First-principles data

When Sn(NH2)2F2 (C2/m) is calculated with r²SCAN+rVV10, the average Bader charge of Sn is 2.48 e, the average Bader charge of N is -1.38 e, the average Bader charge of H is 0.46 e and the average Bader charge of F is -0.79 e.
When CaMg6Y3 (P21/m) is calculated with DFT (r2SCAN), the average Bader charge of Ca is 1.17 e, the average Bader charge of Y is 0.94 e and the average Bader charge of Mg is -0.67 e.
We ran DFT (r2SCAN) on FePd3 (Imm2) and found that its average Bader charge of Fe is 0.77 e and its average Bader charge of Pd is -0.26 e.
We ran DFT (r2SCAN) on Sc2ZrN (Immm) and found that its average Bader charge of Sc is 1.25 e, its average Bader charge of Zr is -0.40 e and its average Bader charge of N is -2.10 e.
We ran r²SCAN+rVV10 on Sn4As6P (Cc) and found that its average Bader charge of Sn is 0.66 e, its average Bader charge of As is -0.41 e and its average Bader charge of P is -0.22 e.
We ran r²SCAN+rVV10 on C8H22I6N2 (P-1) and found that its average Bader charge of C is 0.08 e, its average Bader charge of H is 0.14 e, its average Bader charge of N is -1.11 e and its average Bader charge of I is -0.24 e.
We ran r²SCAN+rVV10 on C2H10F7N2Ta (C2/c) and found that its average Bader charge of N is -1.15 e, its average Bader charge of H is 0.35 e, its average Bader charge of Ta is 3.29 e, its average Bader charge of C is 0.31 e and its average Bader charge of F is -0.73 e.
We ran DFT (r2SCAN) on GeHf2Zr (Cmcm) and found that its average Bader charge of Hf is 0.52 e, its average Bader charge of Zr is 0.95 e and its average Bader charge of Ge is -2.00 e.
When BaBi12Rh4 (Im-3) is calculated with r²SCAN+rVV10, the average Bader charge of Ba is 1.23 e, the average Bader charge of Rh is -0.59 e and the average Bader charge of Bi is 0.09 e.
We ran DFT (r2SCAN) on Co2SnAs (P21/c) and found that its average Bader charge of Co is -0.07 e, its average Bader charge of Sn is 0.41 e and its average Bader charge of As is -0.27 e.
When SrHgPaCl6 (P-31c) is calculated with r²SCAN+rVV10, the average Bader charge of Sr is 1.64 e, the average Bader charge of Hg is 0.03 e, the average Bader charge of Pa is 2.49 e and the average Bader charge of Cl is -0.70 e.
We ran DFT (r2SCAN) on FeRh3Ga4 (P4/mmm) and found that its average Bader charge of Fe is 0.05 e, its average Bader charge of Rh is -0.69 e and its average Bader charge of Ga is 0.50 e.
We ran DFT (r2SCAN) on FrIn5S8 (C2/m) and found that its average Bader charge of Fr is 0.85 e, its average Bader charge of In is 1.43 e and its average Bader charge of S is -1.00 e.
We ran r²SCAN+rVV10 on C7H12ClO6P (P-1) and found that its average Bader charge of C is 0.33 e, its average Bader charge of H is 0.19 e, its average Bader charge of P is 3.20 e, its average Bader charge of O is -1.24 e and its average Bader charge of Cl is -0.27 e.
We ran DFT (r2SCAN) on Ag7Pt5 (Pm) and found that its average Bader charge of Pt is -0.24 e and its average Bader charge of Ag is 0.17 e.
We ran r²SCAN+rVV10 on (H3O)Cl·H2O (P21/c) and found that its average Bader charge of O is -1.25 e, its average Bader charge of H is 0.64 e and its average Bader charge of Cl is -0.73 e.
We ran r²SCAN+rVV10 on FrAlPo2 (C2/c) and found that its average Bader charge of Fr is 0.77 e, its average Bader charge of Al is 1.80 e and its average Bader charge of Po is -1.29 e.
We ran DFT (r2SCAN) on PRhTe (P21/c) and found that its average Bader charge of Rh is -0.07 e, its average Bader charge of P is -0.05 e and its average Bader charge of Te is 0.12 e.
We ran r²SCAN+rVV10 on C16H16Cl4N2O6U (P-1) and found that its average Bader charge of N is -1.35 e, its average Bader charge of H is 0.25 e, its average Bader charge of U is 2.88 e, its average Bader charge of C is 0.33 e, its average Bader charge of O is -1.13 e and its average Bader charge of Cl is -0.68 e.
We ran DFT (r2SCAN) on Bi2MnTi6 (P-62m) and found that its average Bader charge of Ti is 0.94 e, its average Bader charge of Mn is -2.31 e and its average Bader charge of Bi is -1.65 e.
We ran DFT (r2SCAN) on B6CrMg2 (Pbam) and found that its average Bader charge of Mg is 1.69 e, its average Bader charge of Cr is 0.96 e and its average Bader charge of B is -0.73 e.
We ran DFT (r2SCAN) on B4MnNb5Ru10 (P4/m) and found that its average Bader charge of Nb is 1.35 e, its average Bader charge of Mn is 0.64 e, its average Bader charge of Ru is -0.63 e and its average Bader charge of B is -0.28 e.
We ran r²SCAN+rVV10 on TlAsP2Se6 (P21) and found that its average Bader charge of Tl is 0.59 e, its average Bader charge of As is 0.62 e, its average Bader charge of P is 0.41 e and its average Bader charge of Se is -0.34 e.
We ran r²SCAN+U on BF5V (C2/c) and found that its average Bader charge of V is 1.66 e, its average Bader charge of B is 2.53 e and its average Bader charge of F is -0.84 e.
We ran r²SCAN+rVV10 on Cu2I2P8Se3 (Pbcm) and found that its average Bader charge of Cu is 0.36 e, its average Bader charge of P is 0.09 e, its average Bader charge of Se is -0.20 e and its average Bader charge of I is -0.43 e.
We ran DFT (r2SCAN) on B2CaHfO6 (R-3) and found that its average Bader charge of Ca is 1.67 e, its average Bader charge of Hf is 2.80 e, its average Bader charge of B is 2.42 e and its average Bader charge of O is -1.55 e.
We ran DFT (r2SCAN) on B4EuO12Sc3 (C2/c) and found that its average Bader charge of Eu is 2.18 e, its average Bader charge of Sc is 2.18 e, its average Bader charge of B is 2.42 e and its average Bader charge of O is -1.54 e.
We ran DFT (r2SCAN) on InMg4Sn (P4/mmm) and found that its average Bader charge of Mg is 1.45 e, its average Bader charge of In is -2.90 e and its average Bader charge of Sn is -2.92 e.
When In3PTe3 (Pmn21) is calculated with r²SCAN+rVV10, the average Bader charge of In is 0.85 e, the average Bader charge of P is -0.94 e and the average Bader charge of Te is -0.54 e.
We ran DFT (r2SCAN) on Cu4(PO4)3 (C2/c) and found that its average Bader charge of Cu is 1.37 e, its average Bader charge of P is 3.86 e and its average Bader charge of O is -1.42 e.
When AtBr4Tl (C2/c) is calculated with r²SCAN+rVV10, the average Bader charge of Tl is 1.12 e, the average Bader charge of At is 0.38 e and the average Bader charge of Br is -0.38 e.
We ran DFT (r2SCAN) on FeGa8Zr2 (P4/mmm) and found that its average Bader charge of Zr is 1.32 e, its average Bader charge of Fe is -0.31 e and its average Bader charge of Ga is -0.29 e.